Cl6 K1 Tl2 Y1 (P2_1/c) was studied in r2SCAN+rVV10 shifted to the HSE06 gap, where its static index of refraction (electronic only) equals 1.83, its electronic contribution to the dielectric constant equals 3.36, its refractive index at 589 nm equals 1.88, its optical birefringence (λ → ∞) equals 0.019, its Δn at 589 nm equals 0.021 and its V_d equals 28.